Calculated properties

Hf₂Rh₂Ag (P4/mbm) by DFT (r2SCAN) → 5d orbital population per Hf atom (occupied states) 2.9, barycentre of the filled part of the Hf 5d band referenced to the Fermi energy -2.81 eV, 4d orbital population per Rh atom (occupied states) 8.3, barycentre of the filled part of the Rh 4d band referenced to the Fermi energy -3.02 eV, 4d orbital population per Ag atom (occupied states) 9.8, barycentre of the filled part of the Ag 4d band referenced to the Fermi energy -4.97 eV
C₁₇H₁₅BrN₂O₂ (P1̄) by r²SCAN+rVV10 → 2p orbital population per C atom (occupied states) 2.7, occupied C 2p band center relative to the valence band maximum -5.01 eV, 1s orbital population per H atom (occupied states) 0.7, occupied H 1s band center relative to the valence band maximum -5.59 eV, 2p orbital population per O atom (occupied states) 4.4, occupied O 2p band center relative to the valence band maximum -4.20 eV
SrIr6SiSb3 (P-6m2) by DFT (r2SCAN) → 5p orbital population per Sb atom (occupied states) 3.4, barycentre of the filled part of the Sb 5p band referenced to the Fermi energy -4.88 eV
Pd₄Cu₃As₂ (P3̄m1) by DFT (r2SCAN) → 4p orbital population per As atom (occupied states) 3.5, barycentre of the filled part of the As 4p band referenced to the Fermi energy -4.91 eV
Pa₂Ru₆P (Fm3̄m) by DFT (r2SCAN) → 3p orbital population per P atom (occupied states) 3.1, barycentre of the filled part of the P 3p band referenced to the Fermi energy -5.98 eV
V₂AlC MAX phase by DFT (r2SCAN) → 3d orbital population per V atom (occupied states) 3.9, barycentre of the filled part of the V 3d band referenced to the Fermi energy -2.62 eV, 3p orbital population per Al atom (occupied states) 2.3, barycentre of the filled part of the Al 3p band referenced to the Fermi energy -3.46 eV, 2p orbital population per C atom (occupied states) 3.3, barycentre of the filled part of the C 2p band referenced to the Fermi energy -4.65 eV
LaCuO₂ (P6₃/mmc) by DFT (r2SCAN) → 5d orbital population per La atom (occupied states) 1.2, occupied La 5d band center relative to the valence band maximum -3.12 eV, 4f orbital population per La atom (occupied states) 0.2, occupied La 4f band center relative to the valence band maximum -2.06 eV, 3d orbital population per Cu atom (occupied states) 9.5, occupied Cu 3d band center relative to the valence band maximum -1.04 eV
Hf₂WCr₃ (R3̄m) by DFT (r2SCAN) → 5d orbital population per Hf atom (occupied states) 3.0, barycentre of the filled part of the Hf 5d band referenced to the Fermi energy -1.82 eV, 5d orbital population per W atom (occupied states) 5.0, barycentre of the filled part of the W 5d band referenced to the Fermi energy -2.35 eV, 3d orbital population per Cr atom (occupied states) 5.1, barycentre of the filled part of the Cr 3d band referenced to the Fermi energy -1.73 eV